Computed values

SnP2O6 [No. 146], silicon substituting for phosphorus (Si_P) (site 1 of 2), 12.5% Si doping | PBE+D3(BJ) | net magnetic moment of the simulation cell (spin only): 1 μ_B | largest on-site spin moment: 0.125 μ_B
TiN(110) surface, 10.4 Å thin film | MEAM (force field) | γ_surf: 2.62 J/m^2